At the r²SCAN+rVV10//rev-vdW-DF2 level, the reaction Ru(C2H5)(Cp)* → Ru(C2H5)* + (Cp)* on Ru(10-15) (remark: this method puts whole depositions too far uphill) shows a reaction energy relative to isolated adsorbed species, without coadsorbate interactions of -0.48 eV.
According to rev-vdW-DF2, CN_ad → C$_{ad}$ + N_ad on the (111) surface of Mo (remark: not checked against measurements) has a reaction energy relative to isolated adsorbed species, without coadsorbate interactions of -0.18 eV.